compound & space group & method & electronic density of states at the Fermi level N(E$_{F}$) [per eV per atom] \\
\hline
Ga$_{3}$Pt$_{5}$ & Cmmm & DFT (r2SCAN) & 0.31 \\
GaHf$_{2}$Nb & P4/mmm & DFT (r2SCAN) & 0.94 \\
La$_{2}$PtSn$_{2}$ & C2/m & DFT (r2SCAN) & 0.62 \\
Gd2SbI2 & P-3m1 & r2SCAN+rVV10 & 0.35 \\
Au$_{9}$Ca$_{2}$Pd$_{3}$ & C222 & DFT (r2SCAN) & 0.21 \\
Al$_{12}$Ca$_{2}$Ir$_{7}$ & P-6 & DFT (r2SCAN) & 0.33 \\
Bi$_{4}$Cu$_{2}$LaO$_{12}$Sr$_{3}$ & P1 & r2SCAN+U+rVV10 & 0.098 \\
Mg$_{3}$PtSc$_{4}$ & P4/mmm & DFT (r2SCAN) & 0.65 \\